Computed values

compound & space group & functional & result & lab value \\
\hline
Ni$_{3}$TiSb$_{2}$P$_{6}$O$_{24}$ & #146 & r2SCAN+U & avg. Bader vol. (Ni) 9.2 Å3; avg. Bader vol. (Ti) 6.6 Å3; avg. Bader vol. (Sb) 14.5 Å3; avg. Bader vol. (P) 2.9 Å3; avg. Bader vol. (O) 15.2 Å3 & - \\
Mg$_{2}$YLa$_{6}$ & #69 & r2SCAN & per-atom electron population of the occupied La(5d) states 2.5; occupied La 5d band center relative to the Fermi level -0.96 eV; per-atom electron population of the occupied La(4f) states 0.1; occupied La 4f band center relative to the Fermi level -0.58 eV; per-atom electron population of the occupied Y(4d) states 1.9; occupied Y 4d band center relative to the Fermi level -0.92 eV & - \\
C$_{16}$H$_{8}$N$_{6}$ & #14 & r2SCAN+rVV10 & hole mass m$_{h}$ at 25 degrees from [101] 34 m_0 & - \\
AlGaAg$_{2}$ & #15 & r2SCAN & nearest-neighbour bond length d(Ag–Al) 2.75 Å; nearest-neighbour bond length d(Ag–Ga) 2.77 Å & - \\
matlockite-type strontium fluorobromide & - & r2SCAN & V$_{zz}$ at the Sr nucleus 2.77 ×10²¹ V/m²; Sr-site field-gradient asymmetry parameter 0.00; absolute value of the nuclear quadrupole coupling constant of strontium 20.4 MHz; Sr NQR frequency ν$_{NQR}$ (highest line) 3.40 MHz; V$_{zz}$ at the Br nucleus -2.87 ×10²¹ V/m²; Br-site field-gradient asymmetry parameter 0.00 & - \\
Sn$_{3}$SrS$_{4}$ & #6 & r2SCAN+rVV10 & B/G ratio 1.82; v$_{l}$ 3.87 km/s; transverse sound velocity 2.18 km/s; average speed of sound 2.43 km/s; Θ$_{D}$ 248 K; κ$_{min}$ 0.54 W/(m K) & - \\
calcium acid pyrophosphate & #15 & r2SCAN shifted to the HSE06 gap & 589 nm refractive index for polarization 50° off the c-axis 1.53; index of refraction at 39° to the a-axis for a wavelength of 589 nm 1.54; n$_{b}$(589 nm) 1.60 & CaH2P2O7 (phase not stated): refractive index = 1.578 (at 589 nm, in the basal plane) \\
CrCoO$_{4}$H$_{2}$ & #164 & HSE06 & computed direct band gap 3.77 eV & - \\
RuSc$_{3}$Ge$_{3}$ & #12 & r2SCAN & nearest-neighbour bond length d(Ru–Ge) 2.37 Å; closest Ge–Ge contact distance 2.54 Å; nearest-neighbour bond length d(Sc–Ge) 2.78 Å & - \\
TiCe$_{2}$Ca$_{3}$As$_{6}$ & #12 & r2SCAN & m*$_{DOS}$ (electrons) 2.2 m_0; effective density of states in the conduction band at 300 K 8.2e+19 cm⁻³; gap to the next-higher conduction band 0.03 eV; hole effective mass 0.93 m_0; hole DOS effective mass 1.5 m_0; valence-band effective DOS at 300 K 4.6e+19 cm⁻³ & - \\
rhombohedral lanthanum gallate & - & r2SCAN & mean Bader effective charge Q$_{B}$ of La 2.15 e; mean Bader effective charge Q$_{B}$ of Ga 2.00 e; mean Bader effective charge Q$_{B}$ of O -1.39 e & - \\
Na2SeO4 & Fddd & r2SCAN & V$_{zz}$ at the O nucleus 16.9 ×10²¹ V/m²; O-site field-gradient asymmetry parameter 0.11; absolute value of the nuclear quadrupole coupling constant of oxygen 10.5 MHz; O NQR frequency ν$_{NQR}$ (highest line) 3.14 MHz & - \\
WZn$_{2}$AgO$_{6}$ & #14 & r2SCAN & V$_{zz}$ at the W nucleus 15.8 ×10²¹ V/m²; W-site field-gradient asymmetry parameter 0.68 & - \\
TlAgPuCl5 & C2/c & r2SCAN+rVV10 & nearest-neighbour bond length d(Ag–Cl) 2.56 Å; nearest-neighbour bond length d(Pu–Cl) 2.69 Å; nearest-neighbour bond length d(Tl–Cl) 3.10 Å & - \\
Ga$_{4}$Cu$_{8}$Y & #139 & r2SCAN & imaginary dielectric function ε$_{2}$ (interband only) at 0.5 eV 103; imaginary dielectric function ε$_{2}$ (interband only) at 0.75 eV 56; imaginary dielectric function ε$_{2}$ (interband only) at 1 eV 46; imaginary dielectric function ε$_{2}$ (interband only) at 1.25 eV 40; imaginary dielectric function ε$_{2}$ (interband only) at 1.5 eV 27; imaginary dielectric function ε$_{2}$ (interband only) at 2 eV 15 & - \\
CdHgSe$_{2}$ & #160 & r2SCAN+rVV10 & cell volume per atom 28.7 Å³/atom & - \\